Computed values

crystal & symmetry & case & method & remark & result \\
\hline
rhombohedral InGaS₂ & R3m, no. 160 & - & LDA (VWN) & - & direction-averaged hole mass mh (harmonic mean) 0.247 mₑ \\
monoclinic HfGeSn₄N₈ & Pm, no. 6 & - & r2SCAN meta-GGA & doubtful & direction-averaged hole mass mh (harmonic mean) 1.596 mₑ \\
WMoO4 & Cm & sheet, 2 layers & PBE+D3(BJ) & - & direction-averaged hole mass mh (harmonic mean) 0.480 mₑ \\
trigonal Sc₂Ge₂S₅ & P-3m1, no. 164 & ultrathin sheet, layer count 1 & DFT-LDA & - & direction-averaged hole mass mh (harmonic mean) 1.391 mₑ \\
orthorhombic SnSi₃O₈ & Immm, no. 71 & - & r2SCAN meta-GGA & - & direction-averaged hole mass mh (harmonic mean) 1.347 mₑ \\
monoclinic Bi₄I₃Br & Cm, no. 8 & - & r²SCAN+D3(BJ) & - & direction-averaged hole mass mh (harmonic mean) 0.610 mₑ; mixing energy relative to BiI and BiBr in the C2/m structure 4.409 meV/atom \\
InS & P63/mmc & sheet, 1 layer & PBE+D3(BJ) & - & direction-averaged hole mass mh (harmonic mean) 5.087 mₑ \\
triclinic Zn₄SnSiGe₂N₈ & P1, no. 1 & - & DFT (PBE) & - & direction-averaged hole mass mh (harmonic mean) 0.496 mₑ; mixing energy relative to Zn₂SnGeN₄ and Zn₂SiGeN₄ in the Pc structure 0.331 meV/atom \\
monoclinic Zn₂SeTe & P2, no. 3 & - & PBE+rVV10L+U & - & direction-averaged hole mass mh (harmonic mean) 0.155 mₑ \\
cubic LuSc₃Au₄Sn₄ & P-43m, no. 215 & - & r²SCAN+rVV10 & doubtful: the gap is so narrow that the bands may be inverted & direction-averaged hole mass mh (harmonic mean) 0.315 mₑ \\
Lu2TaNbO8 & P2 & - & DFT (PBEsol) & - & direction-averaged hole mass mh (harmonic mean) 1.725 mₑ \\
Mo2S3Se & P21/m & - & r²SCAN+rVV10 & - & direction-averaged hole mass mh (harmonic mean) 0.817 mₑ \\